Calculated properties

Task: estimate the DFT (r2SCAN) result for Cr diffusion by exchange with a vacancy in AuAl2 (purple plague) (Fm-3m) (on the Al sublattice, in a pair with one Al vacancy).
Answer: Bader charge of Cr (at the transition state) 0.62 e, magnetic moment of Cr (at the transition state) 3.79 μB, relaxation volume (at the transition state) 4.5 Å³, shortest Cr-Au distance (at the transition state) 2.60 Å and shortest Cr-Al distance (at the transition state) 2.63 Å

Q: What does DFT (r2SCAN) give for Cr diffusion by exchange with a vacancy in W (tungsten) (Pm-3n) (on the W sublattice, in a pair with one W vacancy)?
A: The Bader charge of Cr (at the transition state) is 0.39 e, the magnetic moment of Cr (at the transition state) is 0 μB, the relaxation volume (at the transition state) is -10.2 Å³ and the shortest Cr-W distance (at the transition state) is 2.43 Å.

Task: estimate the DFT (r2SCAN) result for a Cr atom occupying a Nb lattice site (CrNb) in Nb2N (diniobium nitride) (P-31m).
Answer: Bader charge of Cr 0.68 e, magnetic moment of Cr 2.47 μB, relaxation volume -3.5 Å³ and shortest Cr-N distance 2.08 Å